Relaxed structures from a DFT study of these cases:
- the reaction Sn* + F* + Hdmae(g) → Sn(dmae)* + HF(g) (dmae = 2-dimethylaminoethoxide) at a top Sn atom (originally bonded to 5 O and 1 F) on fluorinated rutile SnO2(110), with 9.3 F per nm²
- the reaction Sn(dmae)* + 3 F* → Sn vacancy + SnF3(dmae)(g) (dmae = 2-dimethylaminoethoxide) at a top Sn atom (originally bonded to 5 O and 1 F) on fluorinated rutile SnO2(110), with 9.3 F per nm²
- the reaction Sn* + 4 F* → Sn vacancy + SnF4(g) at a top Sn atom (originally bonded to 5 O and 1 F) on fluorinated rutile SnO2(110), with 9.3 F per nm²
- the reaction Sn* + 4 F* + Hdmae(g) → Sn vacancy + SnF3(dmae)(g) + HF(g) (dmae = 2-dimethylaminoethoxide) at a top Sn atom (originally bonded to 5 O and 1 F) on fluorinated rutile SnO2(110), with 9.3 F per nm²
- a top Sn atom (originally bonded to 5 O and 1 F) carrying 1 dmae (the surface has 1 F fewer; dmae = 2-dimethylaminoethoxide) on fluorinated rutile SnO2(110), with 9.3 F per nm²

They can include metastable forms and reference structures, such as a clean host or a free molecule. Learned potentials proposed many of the starting structures, and made any amorphous part.

A slab (C4F23H10NO85Sn48), relaxed in r2SCAN+rVV10 with the first 78 atoms held:
171
Lattice="11.7086 0 0 4.0184 10.9974 0 0 0 35" pbc="T T F"
F 2.622 1.834 6.001
F 5.241 3.667 6.001
F 7.865 5.499 6.001
F 10.487 7.33 6.001
F 13.108 9.16 6
F 4.019 10.996 6
F 7.162 0.92 6.77
F 9.783 2.751 6.77
F 12.404 4.586 6.769
F 3.317 6.419 6.77
F 5.939 8.251 6.77
F 8.559 10.085 6.769
Sn 11.705 0.003 7.896
Sn 2.618 1.837 7.897
Sn 5.239 3.67 7.898
Sn 7.86 5.502 7.898
Sn 10.481 7.336 7.897
Sn 13.102 9.168 7.897
O 9.626 0.187 8.003
O 4.697 1.655 8.011
O 12.247 2.02 8.004
O 7.318 3.487 8.01
O 3.159 3.853 8.006
O 9.939 5.321 8.011
O 5.781 5.686 8.006
O 12.56 7.154 8.012
O 8.402 7.519 8.005
O 3.473 8.987 8.01
O 11.023 9.352 8.005
O 6.094 10.82 8.011
Sn 5.851 0.004 8.1
Sn 8.472 1.837 8.101
Sn 11.093 3.67 8.098
Sn 13.714 5.503 8.1
Sn 4.627 7.336 8.1
Sn 7.248 9.169 8.099
O 7.161 0.921 9.353
O 9.782 2.755 9.352
O 12.402 4.587 9.352
O 3.316 6.42 9.352
O 5.937 8.254 9.352
O 8.558 10.087 9.352
O 11.704 0.006 9.982
O 2.617 1.838 9.983
O 5.239 3.671 9.983
O 7.86 5.503 9.983
O 10.481 7.336 9.983
O 13.102 9.17 9.983
Sn 1.308 0.92 11.277
Sn 3.929 2.753 11.277
Sn 6.55 4.586 11.278
Sn 9.171 6.419 11.278
Sn 11.792 8.252 11.277
Sn 14.413 10.085 11.277
O 9.217 0.772 11.363
Sn 7.162 0.921 11.416
O 5.106 1.071 11.364
O 11.839 2.604 11.364
Sn 9.783 2.753 11.415
O 7.727 2.903 11.363
O 2.751 4.437 11.364
Sn 12.404 4.586 11.414
O 10.348 4.736 11.364
O 5.373 6.27 11.362
Sn 3.317 6.42 11.415
O 12.969 6.569 11.362
O 7.994 8.103 11.363
Sn 5.938 8.252 11.415
O 3.882 8.402 11.363
O 10.614 9.936 11.362
Sn 8.559 10.085 11.415
O 6.503 10.235 11.362
O 11.706 0.004 12.594
O 2.618 1.837 12.595
O 5.239 3.671 12.595
O 7.86 5.504 12.595
O 10.482 7.336 12.595
O 13.102 9.169 12.594
O 7.158 0.922 13.461
O 9.78 2.756 13.459
O 12.404 4.591 13.46
O 3.315 6.422 13.462
O 5.935 8.254 13.462
O 8.557 10.088 13.461
Sn 11.706 0.006 14.628
Sn 2.616 1.839 14.629
Sn 5.237 3.672 14.628
Sn 7.86 5.505 14.629
Sn 10.48 7.337 14.629
Sn 13.102 9.17 14.627
O 9.649 0.154 14.7
O 4.672 1.689 14.711
O 12.269 1.988 14.694
O 7.294 3.522 14.71
O 3.181 3.821 14.7
O 9.915 5.354 14.706
O 5.804 5.654 14.702
O 12.536 7.188 14.711
O 8.425 7.486 14.697
O 3.449 9.022 14.711
O 11.046 9.319 14.701
O 6.071 10.853 14.708
Sn 5.849 0.005 14.775
Sn 8.47 1.838 14.769
Sn 11.095 3.672 14.769
Sn 13.714 5.505 14.777
Sn 4.627 7.338 14.776
Sn 7.248 9.169 14.774
O 7.166 0.917 16.083
O 9.787 2.748 16.074
O 12.401 4.586 16.083
O 3.317 6.419 16.084
O 5.94 8.253 16.085
O 8.564 10.076 16.083
O 11.705 0.013 16.705
O 2.601 1.849 16.703
O 5.23 3.682 16.702
O 7.858 5.52 16.705
O 10.473 7.34 16.706
O 13.096 9.178 16.704
Sn 3.92 2.76 17.942
Sn 6.544 4.597 17.938
Sn 11.79 8.251 17.941
Sn 14.415 10.087 17.94
Sn 1.305 0.926 17.954
O 5.068 1.107 18.036
O 7.706 2.952 18.05
Sn 9.167 6.426 17.956
O 9.241 0.737 18.117
O 11.853 2.573 18.096
Sn 9.779 2.758 18.143
O 2.768 4.41 18.084
O 10.318 4.769 18.081
O 5.393 6.245 18.08
O 12.943 6.604 18.073
O 8.016 8.078 18.098
O 3.857 8.439 18.071
O 10.641 9.903 18.116
O 6.481 10.274 18.085
Sn 7.15 0.935 18.157
Sn 12.4 4.59 18.163
Sn 3.314 6.424 18.162
Sn 5.935 8.259 18.163
Sn 8.555 10.092 18.161
F 2.617 1.84 19.298
F 5.24 3.669 19.291
F 7.861 5.496 19.303
F 10.485 7.335 19.3
F 13.105 9.166 19.296
F 15.725 10.996 19.3
O 7.021 1.148 20.117
F 9.737 2.747 20.072
F 12.38 4.587 20.074
F 3.309 6.43 20.071
F 5.932 8.27 20.072
F 8.598 10.127 20.079
H 7.536 3.351 21.036
H 8.593 0.18 21.054
C 7.502 0.299 21.1
H 11.043 10.308 21.073
H 9.754 2.171 22.084
H 6.143 3.333 22.137
C 7.231 3.338 22.098
C 7.119 0.918 22.477
H 6.037 1.054 22.486
H 7.626 4.235 22.575
N 7.758 2.168 22.737
C 9.169 2.163 23.017
H 7.41 0.196 23.245
H 9.429 1.282 23.601
H 9.433 3.065 23.573

A slab (C4F23H10NO85Sn48), relaxed in r2SCAN+rVV10 with the first 78 atoms held:
171
Lattice="11.7086 0 0 4.0184 10.9974 0 0 0 35" pbc="T T F"
F 2.622 1.834 6.001
F 5.241 3.667 6.001
F 7.865 5.499 6.001
F 10.487 7.33 6.001
F 13.108 9.16 6
F 4.019 10.996 6
F 7.162 0.92 6.77
F 9.783 2.751 6.77
F 12.404 4.586 6.769
F 3.317 6.419 6.77
F 5.939 8.251 6.77
F 8.559 10.085 6.769
Sn 11.705 0.003 7.896
Sn 2.618 1.837 7.897
Sn 5.239 3.67 7.898
Sn 7.86 5.502 7.898
Sn 10.481 7.336 7.897
Sn 13.102 9.168 7.897
O 9.626 0.187 8.003
O 4.697 1.655 8.011
O 12.247 2.02 8.004
O 7.318 3.487 8.01
O 3.159 3.853 8.006
O 9.939 5.321 8.011
O 5.781 5.686 8.006
O 12.56 7.154 8.012
O 8.402 7.519 8.005
O 3.473 8.987 8.01
O 11.023 9.352 8.005
O 6.094 10.82 8.011
Sn 5.851 0.004 8.1
Sn 8.472 1.837 8.101
Sn 11.093 3.67 8.098
Sn 13.714 5.503 8.1
Sn 4.627 7.336 8.1
Sn 7.248 9.169 8.099
O 7.161 0.921 9.353
O 9.782 2.755 9.352
O 12.402 4.587 9.352
O 3.316 6.42 9.352
O 5.937 8.254 9.352
O 8.558 10.087 9.352
O 11.704 0.006 9.982
O 2.617 1.838 9.983
O 5.239 3.671 9.983
O 7.86 5.503 9.983
O 10.481 7.336 9.983
O 13.102 9.17 9.983
Sn 1.308 0.92 11.277
Sn 3.929 2.753 11.277
Sn 6.55 4.586 11.278
Sn 9.171 6.419 11.278
Sn 11.792 8.252 11.277
Sn 14.413 10.085 11.277
O 9.217 0.772 11.363
Sn 7.162 0.921 11.416
O 5.106 1.071 11.364
O 11.839 2.604 11.364
Sn 9.783 2.753 11.415
O 7.727 2.903 11.363
O 2.751 4.437 11.364
Sn 12.404 4.586 11.414
O 10.348 4.736 11.364
O 5.373 6.27 11.362
Sn 3.317 6.42 11.415
O 12.969 6.569 11.362
O 7.994 8.103 11.363
Sn 5.938 8.252 11.415
O 3.882 8.402 11.363
O 10.614 9.936 11.362
Sn 8.559 10.085 11.415
O 6.503 10.235 11.362
O 11.706 0.004 12.594
O 2.618 1.837 12.595
O 5.239 3.671 12.595
O 7.86 5.504 12.595
O 10.482 7.336 12.595
O 13.102 9.169 12.594
O 7.158 0.922 13.463
O 9.781 2.757 13.461
O 12.404 4.592 13.463
O 3.315 6.423 13.465
O 5.935 8.254 13.465
O 8.556 10.088 13.463
Sn 11.706 0.006 14.627
Sn 2.616 1.839 14.628
Sn 5.237 3.672 14.626
Sn 7.86 5.506 14.628
Sn 10.48 7.337 14.628
Sn 13.102 9.171 14.626
O 9.65 0.155 14.705
O 4.672 1.689 14.713
O 12.269 1.988 14.7
O 7.294 3.523 14.714
O 3.182 3.821 14.705
O 9.915 5.354 14.71
O 5.805 5.654 14.709
O 12.536 7.189 14.715
O 8.425 7.487 14.702
O 3.449 9.023 14.715
O 11.046 9.319 14.707
O 6.071 10.854 14.712
Sn 5.848 0.004 14.774
Sn 8.471 1.838 14.766
Sn 11.095 3.673 14.769
Sn 13.714 5.505 14.778
Sn 4.627 7.338 14.778
Sn 7.247 9.169 14.775
O 7.169 0.916 16.084
O 9.787 2.747 16.079
O 12.402 4.584 16.088
O 3.317 6.42 16.089
O 5.941 8.254 16.091
O 8.565 10.076 16.088
O 11.703 0.017 16.709
O 2.602 1.849 16.708
O 5.231 3.678 16.705
O 7.86 5.519 16.709
O 10.472 7.341 16.71
O 13.095 9.182 16.707
Sn 3.92 2.76 17.944
Sn 6.543 4.598 17.935
Sn 11.791 8.251 17.94
Sn 14.416 10.087 17.94
Sn 1.305 0.926 17.956
O 5.07 1.107 18.047
Sn 9.168 6.425 17.959
O 9.24 0.739 18.126
O 11.852 2.573 18.107
Sn 9.78 2.758 18.143
O 7.705 2.95 18.068
O 2.77 4.409 18.091
O 10.318 4.769 18.093
O 5.393 6.244 18.091
O 12.944 6.605 18.078
O 8.018 8.078 18.109
O 3.858 8.439 18.08
O 10.643 9.906 18.122
O 6.481 10.274 18.094
Sn 7.15 0.934 18.15
Sn 12.402 4.591 18.165
Sn 3.314 6.424 18.165
Sn 5.935 8.258 18.168
Sn 8.555 10.092 18.162
F 11.699 0.007 19.307
F 2.618 1.841 19.304
F 5.246 3.669 19.298
F 7.859 5.492 19.31
F 10.487 7.34 19.307
F 13.106 9.165 19.301
O 7.039 1.133 20.119
F 9.738 2.754 20.079
F 12.387 4.594 20.078
F 3.307 6.429 20.076
F 5.936 8.268 20.08
F 8.607 10.131 20.084
H 8.534 0.005 21.003
H 7.612 3.231 21.021
H 10.909 10.287 21.048
C 7.461 0.228 21.072
H 9.89 2.019 22.021
C 7.431 3.271 22.106
H 6.359 3.368 22.271
C 7.167 0.851 22.469
H 6.101 1.075 22.514
H 7.971 4.12 22.521
N 7.915 2.05 22.682
C 9.324 1.952 22.961
H 7.436 0.116 23.23
H 9.541 1.011 23.46
H 9.63 2.792 23.587

A slab (C4F23H10NO85Sn48), relaxed in r2SCAN+rVV10 with the first 78 atoms held:
171
Lattice="11.7086 0 0 4.0184 10.9974 0 0 0 35" pbc="T T F"
F 2.622 1.834 6.001
F 5.241 3.667 6.001
F 7.865 5.499 6.001
F 10.487 7.33 6.001
F 13.108 9.16 6
F 4.019 10.996 6
F 7.162 0.92 6.77
F 9.783 2.751 6.77
F 12.404 4.586 6.769
F 3.317 6.419 6.77
F 5.939 8.251 6.77
F 8.559 10.085 6.769
Sn 11.705 0.003 7.896
Sn 2.618 1.837 7.897
Sn 5.239 3.67 7.898
Sn 7.86 5.502 7.898
Sn 10.481 7.336 7.897
Sn 13.102 9.168 7.897
O 9.626 0.187 8.003
O 4.697 1.655 8.011
O 12.247 2.02 8.004
O 7.318 3.487 8.01
O 3.159 3.853 8.006
O 9.939 5.321 8.011
O 5.781 5.686 8.006
O 12.56 7.154 8.012
O 8.402 7.519 8.005
O 3.473 8.987 8.01
O 11.023 9.352 8.005
O 6.094 10.82 8.011
Sn 5.851 0.004 8.1
Sn 8.472 1.837 8.101
Sn 11.093 3.67 8.098
Sn 13.714 5.503 8.1
Sn 4.627 7.336 8.1
Sn 7.248 9.169 8.099
O 7.161 0.921 9.353
O 9.782 2.755 9.352
O 12.402 4.587 9.352
O 3.316 6.42 9.352
O 5.937 8.254 9.352
O 8.558 10.087 9.352
O 11.704 0.006 9.982
O 2.617 1.838 9.983
O 5.239 3.671 9.983
O 7.86 5.503 9.983
O 10.481 7.336 9.983
O 13.102 9.17 9.983
Sn 1.308 0.92 11.277
Sn 3.929 2.753 11.277
Sn 6.55 4.586 11.278
Sn 9.171 6.419 11.278
Sn 11.792 8.252 11.277
Sn 14.413 10.085 11.277
O 9.217 0.772 11.363
Sn 7.162 0.921 11.416
O 5.106 1.071 11.364
O 11.839 2.604 11.364
Sn 9.783 2.753 11.415
O 7.727 2.903 11.363
O 2.751 4.437 11.364
Sn 12.404 4.586 11.414
O 10.348 4.736 11.364
O 5.373 6.27 11.362
Sn 3.317 6.42 11.415
O 12.969 6.569 11.362
O 7.994 8.103 11.363
Sn 5.938 8.252 11.415
O 3.882 8.402 11.363
O 10.614 9.936 11.362
Sn 8.559 10.085 11.415
O 6.503 10.235 11.362
O 11.706 0.004 12.594
O 2.618 1.837 12.595
O 5.239 3.671 12.595
O 7.86 5.504 12.595
O 10.482 7.336 12.595
O 13.102 9.169 12.594
O 7.161 0.917 13.461
O 9.784 2.751 13.459
O 12.408 4.586 13.46
O 3.319 6.418 13.462
O 5.939 8.25 13.462
O 8.561 10.083 13.461
Sn 11.707 0.003 14.628
Sn 2.618 1.836 14.628
Sn 5.24 3.669 14.628
Sn 7.862 5.503 14.629
Sn 10.482 7.334 14.629
Sn 13.104 9.166 14.627
O 9.651 0.152 14.707
O 4.674 1.688 14.702
O 12.271 1.986 14.703
O 7.296 3.521 14.701
O 3.184 3.818 14.708
O 9.916 5.352 14.695
O 5.806 5.651 14.709
O 12.537 7.185 14.7
O 8.426 7.485 14.705
O 3.451 9.019 14.701
O 11.047 9.316 14.707
O 6.072 10.852 14.696
Sn 5.85 0.002 14.776
Sn 8.472 1.836 14.769
Sn 11.095 3.671 14.768
Sn 13.716 5.502 14.776
Sn 4.628 7.336 14.777
Sn 7.248 9.169 14.774
O 7.157 0.93 16.082
O 9.777 2.762 16.073
O 12.401 4.585 16.083
O 3.318 6.419 16.084
O 5.94 8.254 16.086
O 8.552 10.093 16.084
O 2.619 1.83 16.705
O 5.245 3.663 16.706
O 7.869 5.499 16.708
O 10.484 7.317 16.704
O 13.108 9.157 16.7
O 4.031 10.994 16.703
Sn 3.926 2.754 17.942
Sn 6.551 4.589 17.943
Sn 11.794 8.243 17.94
Sn 14.421 10.077 17.934
O 9.256 0.735 18.045
Sn 1.312 0.916 17.954
Sn 9.173 6.416 17.958
O 10.635 9.889 18.036
O 5.084 1.108 18.113
O 11.86 2.566 18.08
Sn 9.786 2.749 18.141
O 7.703 2.937 18.116
O 2.775 4.402 18.074
O 10.323 4.76 18.096
O 5.398 6.236 18.077
O 12.948 6.595 18.08
O 8.02 8.069 18.089
O 3.863 8.43 18.076
O 6.488 10.266 18.092
Sn 7.171 0.906 18.156
Sn 12.406 4.583 18.162
Sn 3.318 6.417 18.163
Sn 5.94 8.251 18.165
Sn 8.564 10.081 18.163
F 11.7 0.005 19.301
F 2.618 1.843 19.3
F 5.237 3.673 19.298
F 7.86 5.498 19.305
F 10.485 7.334 19.299
F 13.102 9.17 19.289
O 7.326 0.703 20.115
F 9.761 2.707 20.071
F 12.397 4.565 20.073
F 3.317 6.417 20.071
F 5.931 8.265 20.075
F 8.609 10.115 20.08
H 9.592 0.375 21.009
H 5.641 1.409 21.091
C 6.737 1.472 21.104
H 7.044 2.526 21.056
C 9.456 0.07 22.063
H 9.368 2.834 22.096
H 13.048 10.066 22.073
H 10.435 0.071 22.544
C 7.178 0.878 22.475
H 10.91 10.823 22.482
N 8.579 0.993 22.723
C 9.114 2.294 23.021
H 6.629 1.417 23.252
H 10.033 2.187 23.599
H 8.388 2.874 23.588

A slab (C4F23H10NO85Sn48), relaxed in r2SCAN+rVV10 with the first 78 atoms held:
171
Lattice="11.7086 0 0 4.0184 10.9974 0 0 0 35" pbc="T T F"
F 2.622 1.834 6.001
F 5.241 3.667 6.001
F 7.865 5.499 6.001
F 10.487 7.33 6.001
F 13.108 9.16 6
F 4.019 10.996 6
F 7.162 0.92 6.77
F 9.783 2.751 6.77
F 12.404 4.586 6.769
F 3.317 6.419 6.77
F 5.939 8.251 6.77
F 8.559 10.085 6.769
Sn 11.705 0.003 7.896
Sn 2.618 1.837 7.897
Sn 5.239 3.67 7.898
Sn 7.86 5.502 7.898
Sn 10.481 7.336 7.897
Sn 13.102 9.168 7.897
O 9.626 0.187 8.003
O 4.697 1.655 8.011
O 12.247 2.02 8.004
O 7.318 3.487 8.01
O 3.159 3.853 8.006
O 9.939 5.321 8.011
O 5.781 5.686 8.006
O 12.56 7.154 8.012
O 8.402 7.519 8.005
O 3.473 8.987 8.01
O 11.023 9.352 8.005
O 6.094 10.82 8.011
Sn 5.851 0.004 8.1
Sn 8.472 1.837 8.101
Sn 11.093 3.67 8.098
Sn 13.714 5.503 8.1
Sn 4.627 7.336 8.1
Sn 7.248 9.169 8.099
O 7.161 0.921 9.353
O 9.782 2.755 9.352
O 12.402 4.587 9.352
O 3.316 6.42 9.352
O 5.937 8.254 9.352
O 8.558 10.087 9.352
O 11.704 0.006 9.982
O 2.617 1.838 9.983
O 5.239 3.671 9.983
O 7.86 5.503 9.983
O 10.481 7.336 9.983
O 13.102 9.17 9.983
Sn 1.308 0.92 11.277
Sn 3.929 2.753 11.277
Sn 6.55 4.586 11.278
Sn 9.171 6.419 11.278
Sn 11.792 8.252 11.277
Sn 14.413 10.085 11.277
O 9.217 0.772 11.363
Sn 7.162 0.921 11.416
O 5.106 1.071 11.364
O 11.839 2.604 11.364
Sn 9.783 2.753 11.415
O 7.727 2.903 11.363
O 2.751 4.437 11.364
Sn 12.404 4.586 11.414
O 10.348 4.736 11.364
O 5.373 6.27 11.362
Sn 3.317 6.42 11.415
O 12.969 6.569 11.362
O 7.994 8.103 11.363
Sn 5.938 8.252 11.415
O 3.882 8.402 11.363
O 10.614 9.936 11.362
Sn 8.559 10.085 11.415
O 6.503 10.235 11.362
O 11.706 0.004 12.594
O 2.618 1.837 12.595
O 5.239 3.671 12.595
O 7.86 5.504 12.595
O 10.482 7.336 12.595
O 13.102 9.169 12.594
O 7.161 0.917 13.463
O 9.785 2.751 13.461
O 12.408 4.586 13.463
O 3.318 6.418 13.465
O 5.938 8.25 13.465
O 8.56 10.082 13.463
Sn 11.708 0.004 14.626
Sn 2.618 1.836 14.628
Sn 5.24 3.669 14.627
Sn 7.862 5.503 14.628
Sn 10.482 7.334 14.628
Sn 13.103 9.166 14.625
O 9.651 0.152 14.713
O 4.674 1.687 14.708
O 12.271 1.986 14.709
O 7.296 3.521 14.706
O 3.184 3.818 14.714
O 9.916 5.352 14.7
O 5.806 5.651 14.715
O 12.537 7.185 14.706
O 8.426 7.485 14.711
O 3.451 9.019 14.708
O 11.047 9.316 14.712
O 6.072 10.852 14.701
Sn 5.849 0.001 14.774
Sn 8.473 1.836 14.766
Sn 11.096 3.671 14.769
Sn 13.716 5.502 14.778
Sn 4.628 7.335 14.779
Sn 7.248 9.168 14.776
O 7.158 0.93 16.083
O 9.777 2.761 16.078
O 12.401 4.585 16.09
O 3.317 6.419 16.09
O 5.94 8.253 16.091
O 8.552 10.093 16.089
O 0.013 -0.001 16.706
O 2.619 1.83 16.71
O 5.246 3.662 16.709
O 7.87 5.497 16.711
O 10.484 7.316 16.709
O 13.106 9.157 16.702
Sn 3.927 2.754 17.944
Sn 6.551 4.589 17.943
Sn 11.794 8.243 17.943
Sn 14.422 10.075 17.928
Sn 1.312 0.916 17.957
Sn 9.173 6.417 17.958
O 10.637 9.891 18.044
O 9.256 0.735 18.057
Sn 7.171 0.905 18.148
O 5.088 1.108 18.12
O 11.858 2.564 18.094
Sn 9.785 2.75 18.142
O 7.703 2.935 18.126
O 2.775 4.401 18.086
O 10.321 4.759 18.108
O 5.398 6.236 18.086
O 12.947 6.595 18.093
O 8.022 8.07 18.099
O 3.863 8.43 18.085
O 6.488 10.267 18.104
Sn 12.406 4.582 18.167
Sn 3.319 6.417 18.166
Sn 5.941 8.25 18.169
Sn 8.564 10.082 18.165
F 11.694 0.003 19.306
F 2.62 1.841 19.306
F 5.24 3.67 19.305
F 7.857 5.499 19.308
F 10.485 7.337 19.305
F 13.104 9.175 19.295
O 7.322 0.709 20.112
F 9.752 2.702 20.079
F 12.39 4.558 20.081
F 3.316 6.421 20.078
F 5.934 8.263 20.081
F 8.616 10.123 20.086
H 9.593 0.451 20.954
H 7.015 2.544 21.023
H 5.635 1.399 21.092
C 6.73 1.484 21.088
C 9.477 0.131 22.002
H 13.067 10.129 22.009
H 9.387 2.904 22.101
H 10.458 0.141 22.477
C 7.19 0.922 22.467
H 10.938 10.863 22.494
N 8.6 1.058 22.659
C 9.138 2.344 23.014
H 6.664 1.471 23.25
H 10.061 2.209 23.579
H 8.413 2.901 23.604

A slab (C4F23H10NO85Sn48), relaxed in r2SCAN+rVV10 with the first 78 atoms held:
171
Lattice="11.7086 0 0 4.0184 10.9974 0 0 0 35" pbc="T T F"
F 2.622 1.834 6.001
F 5.241 3.667 6.001
F 7.865 5.499 6.001
F 10.487 7.33 6.001
F 13.108 9.16 6
F 4.019 10.996 6
F 7.162 0.92 6.77
F 9.783 2.751 6.77
F 12.404 4.586 6.769
F 3.317 6.419 6.77
F 5.939 8.251 6.77
F 8.559 10.085 6.769
Sn 11.705 0.003 7.896
Sn 2.618 1.837 7.897
Sn 5.239 3.67 7.898
Sn 7.86 5.502 7.898
Sn 10.481 7.336 7.897
Sn 13.102 9.168 7.897
O 9.626 0.187 8.003
O 4.697 1.655 8.011
O 12.247 2.02 8.004
O 7.318 3.487 8.01
O 3.159 3.853 8.006
O 9.939 5.321 8.011
O 5.781 5.686 8.006
O 12.56 7.154 8.012
O 8.402 7.519 8.005
O 3.473 8.987 8.01
O 11.023 9.352 8.005
O 6.094 10.82 8.011
Sn 5.851 0.004 8.1
Sn 8.472 1.837 8.101
Sn 11.093 3.67 8.098
Sn 13.714 5.503 8.1
Sn 4.627 7.336 8.1
Sn 7.248 9.169 8.099
O 7.161 0.921 9.353
O 9.782 2.755 9.352
O 12.402 4.587 9.352
O 3.316 6.42 9.352
O 5.937 8.254 9.352
O 8.558 10.087 9.352
O 11.704 0.006 9.982
O 2.617 1.838 9.983
O 5.239 3.671 9.983
O 7.86 5.503 9.983
O 10.481 7.336 9.983
O 13.102 9.17 9.983
Sn 1.308 0.92 11.277
Sn 3.929 2.753 11.277
Sn 6.55 4.586 11.278
Sn 9.171 6.419 11.278
Sn 11.792 8.252 11.277
Sn 14.413 10.085 11.277
O 9.217 0.772 11.363
Sn 7.162 0.921 11.416
O 5.106 1.071 11.364
O 11.839 2.604 11.364
Sn 9.783 2.753 11.415
O 7.727 2.903 11.363
O 2.751 4.437 11.364
Sn 12.404 4.586 11.414
O 10.348 4.736 11.364
O 5.373 6.27 11.362
Sn 3.317 6.42 11.415
O 12.969 6.569 11.362
O 7.994 8.103 11.363
Sn 5.938 8.252 11.415
O 3.882 8.402 11.363
O 10.614 9.936 11.362
Sn 8.559 10.085 11.415
O 6.503 10.235 11.362
O 11.706 0.004 12.594
O 2.618 1.837 12.595
O 5.239 3.671 12.595
O 7.86 5.504 12.595
O 10.482 7.336 12.595
O 13.102 9.169 12.594
O 7.161 0.917 13.462
O 9.784 2.751 13.459
O 12.408 4.586 13.46
O 3.319 6.418 13.462
O 5.939 8.25 13.462
O 8.561 10.084 13.462
Sn 11.708 0.004 14.627
Sn 2.618 1.836 14.628
Sn 5.24 3.669 14.628
Sn 7.862 5.503 14.629
Sn 10.482 7.334 14.629
Sn 13.104 9.167 14.627
O 9.651 0.153 14.707
O 4.674 1.688 14.703
O 12.271 1.986 14.704
O 7.296 3.521 14.701
O 3.184 3.818 14.708
O 9.917 5.353 14.694
O 5.806 5.651 14.709
O 12.538 7.185 14.7
O 8.426 7.486 14.706
O 3.451 9.019 14.701
O 11.047 9.317 14.707
O 6.072 10.852 14.696
Sn 5.85 0.003 14.777
Sn 8.471 1.835 14.768
Sn 11.096 3.672 14.767
Sn 13.716 5.503 14.776
Sn 4.629 7.336 14.777
Sn 7.249 9.169 14.775
O 7.158 0.93 16.084
O 9.777 2.763 16.072
O 12.401 4.586 16.083
O 3.317 6.419 16.084
O 5.94 8.254 16.085
O 8.553 10.093 16.085
O 2.62 1.829 16.705
O 5.245 3.664 16.705
O 7.87 5.499 16.706
O 10.485 7.319 16.705
O 13.108 9.157 16.701
O 4.031 10.994 16.703
Sn 3.926 2.754 17.942
Sn 6.551 4.59 17.942
Sn 11.794 8.244 17.942
Sn 14.421 10.077 17.934
O 9.257 0.736 18.045
Sn 1.312 0.917 17.954
Sn 9.173 6.417 17.956
O 10.636 9.89 18.042
O 5.085 1.109 18.114
O 11.86 2.566 18.079
Sn 9.786 2.75 18.137
O 7.703 2.938 18.117
O 2.775 4.402 18.073
O 10.323 4.761 18.094
O 5.399 6.237 18.074
O 12.948 6.596 18.083
O 8.021 8.07 18.089
O 3.863 8.43 18.078
O 6.488 10.267 18.093
Sn 7.172 0.907 18.16
Sn 12.406 4.583 18.163
Sn 3.319 6.417 18.162
Sn 5.941 8.251 18.165
Sn 8.564 10.083 18.165
F 11.7 0.005 19.301
F 2.617 1.843 19.299
F 5.237 3.675 19.297
F 7.859 5.501 19.302
F 10.485 7.333 19.299
F 13.103 9.172 19.29
O 7.325 0.706 20.121
F 9.762 2.707 20.067
F 12.393 4.561 20.074
F 3.321 6.41 20.07
F 5.934 8.261 20.075
F 8.604 10.117 20.081
H 9.592 0.392 20.988
H 7.104 2.558 21.022
H 5.679 1.473 21.115
C 6.776 1.513 21.104
C 9.495 0.118 22.055
H 9.437 2.89 22.087
H 13.092 10.113 22.107
H 10.489 0.137 22.502
C 7.23 0.948 22.484
H 10.953 10.896 22.518
N 8.634 1.055 22.715
C 9.184 2.35 23.013
H 6.694 1.51 23.252
H 10.106 2.233 23.585
H 8.467 2.934 23.588
